Simulation summary

* (331)-oriented Ti16NbRu15 surface [Fm-3m]: r2SCAN surface energy 2.9 J/m2
* Tl2ZnCl4 [Pnma], (010) surface: r2SCAN+rVV10 surface energy 0.2 J/m2